Calculations on Zr5Al2Sb (I4/mcm) with DFT (r2SCAN) yield a plasma frequency ω_p of 2.35 eV, an RMS Fermi velocity of 2.13 ×10⁵ m/s, a bulk resistivity × electron mean free path of 20.5 ×10⁻¹⁶ Ω m², a ħω_p,min of 2.06 eV, a largest intraband plasma frequency of 2.48 eV and a resistivity–mean free path product along the best axis of 18.7 ×10⁻¹⁶ Ω m². Calculations on Zr4CSb2P (#164) with DFT (r2SCAN) yield a plasma frequency ω_p of 3.02 eV, an RMS Fermi velocity of 3.61 ×10⁵ m/s, a bulk resistivity × electron mean free path of 21.1 ×10⁻¹⁶ Ω m², a ħω_p,min of 2.96 eV, a largest intraband plasma frequency of 3.15 eV and a resistivity–mean free path product along the best axis of 20.3 ×10⁻¹⁶ Ω m². Calculations on CaBi3Se6 (P21/m) with r²SCAN+rVV10 yield a plasma frequency ω_p of 1.21 eV, an RMS Fermi velocity of 2.16 ×10⁵ m/s, a bulk resistivity × electron mean free path of 77.2 ×10⁻¹⁶ Ω m², a ħω_p,min of 0.59 eV, a largest intraband plasma frequency of 1.61 eV and a resistivity–mean free path product along the best axis of 45.7 ×10⁻¹⁶ Ω m². With DFT (r2SCAN), we obtain for WFe5Al4 (P4/mmm) a plasma frequency ω_p of 3.10 eV, an RMS Fermi velocity of 3.05 ×10⁵ m/s, a bulk resistivity × electron mean free path of 16.8 ×10⁻¹⁶ Ω m², a ħω_p,min of 1.42 eV, a largest intraband plasma frequency of 3.66 eV and a resistivity–mean free path product along the best axis of 12.3 ×10⁻¹⁶ Ω m².